DFT results

compound & case & theory & remark & ¹⁷O quadrupole coupling constant (C_Q) [MHz] \\
\hline
am-InGaZnO₄ & O atom (bonded to 1 In and 2 Zn; 3.27 Å from the defect) at interstitial H (charge -1; as a hydroxyl; nearest metals Zn at 2.4 Å, Zn at 2.4 Å, Zn at 2.5 Å, In at 2.7 Å and Ga at 2.8 Å) & HSE06 on r2SCAN geometries & such values missed their lab check; a learned potential made the glass; metals trap two of the electrons, and in HSE06 such forms are almost never as stable as charge +1; includes a lasting rearrangement of the glass & 5.45 \\